Calculated properties

* hcp Hf (P6_3/mmc, No. 194), (10-10)-oriented surface, 8.2 Å thick layer: DFT (PBEsol) work function 3.93 eV; vs measured: Hf (P63/mmc): work function = 3.6 eV (Richardson value, thermionic emission)
* Pt5Ba (P6/mmm, No. 191): PBE+SOC (remark: doubtful: the average over energy may be far from the value at the Fermi level itself, and can even change the other way) density of states within about 0.4 eV of the Fermi energy 0.783 states/eV per atom
* NbTa2N3 (P-6, No. 174), Bi atom occupying a Ta lattice site (Bi(Ta)) (3-fold site), x_Bi = 8.33%: DFT (PBE) unit-cell edge length a 5.283 Å, c lattice constant 2.918 Å, average bond length at the dopant site (3 nearest neighbors) 2.288 Å, volume change per atom 1.812 %
* Zn6S2Se3Te (P3m1, No. 156), neutral Se antisite on the S site (Se(S)) (site 2 of 2), pure-element reservoirs, 36-atom supercell: DFT (PBE) (remark: doubtful: it includes the strain energy of another functional's geometry) ΔEf 0.30 eV